1. Ag2CdZn3Ga2S8 in P1, at 4 GPa: DFT-LDA hole mass (harmonic mean over directions) 0.461 m_e
2. C10H10O4S2 in P-1, at 2 GPa: MGGAC hole mass (harmonic mean over directions) 1.413 m_e
3. Mg6SeS2Te3 in P31m, +1% biaxial strain in the (0001) plane, other dimensions held: TASK (remark: doubtful) hole mass (harmonic mean over directions) 0.603 m_e
4. AgC2N3 in Pnma: LAK hole mass (harmonic mean over directions) 1.223 m_e
5. BaC4O4 in I41/amd: r²SCAN (remark: doubtful) hole mass (harmonic mean over directions) 2.703 m_e
6. C6H18N8O6Te2 in P-1: OFR2 (remark: doubtful) hole mass (harmonic mean over directions) 5.585 m_e
7. SbAs3S4Te2 in Cm: GGA-PBEsol hole mass (harmonic mean over directions) 0.521 m_e
8. Cs6TaNbS8 in P-43m: r²SCAN hole mass (harmonic mean over directions) 2.188 m_e, median energy of the optical transitions 6.688 eV
9. Pb2ScTaO6 in Pmm2: SCAN+rVV10 (remark: doubtful) hole mass (harmonic mean over directions) 0.546 m_e
10. beta-O in R-3m, -1% biaxial strain in the (0001) plane: TM (remark: doubtful) hole mass (harmonic mean over directions) 4.562 m_e
11. CuAgSbO3 in Pc: HSE (remark: doubtful) hole mass (harmonic mean over directions) 2.349 m_e
12. Ba2Ca2AsBiS in I4mm, on the lattice of Ba2Ca2SbBiS: GGA-PBEsol hole mass (harmonic mean over directions) 0.219 m_e
13. C6H11NO2 in P-1, +0.5% uniaxial strain along [010]: r2SCAN+D3(BJ) (remark: doubtful: a label or description may not fit the structure that was computed) hole mass (harmonic mean over directions) 4.108 m_e, uniaxial stress, positive in tension 0.116 GPa
14. CaH2Te2 in P-3m1: DFT-LDA hole mass (harmonic mean over directions) 0.458 m_e, shear modulus (Hill average) 4.86 GPa, Young's modulus (Hill average) 13.34 GPa, elastic constant C11 28.00 GPa, elastic constant C12 21.31 GPa
15. C24H16 in P21: HSE06+D3(BJ) (remark: doubtful) hole mass (harmonic mean over directions) 3.366 m_e
16. In2GaSe2S in P3m1, at 1 GPa: HLE17 hole mass (harmonic mean over directions) 0.374 m_e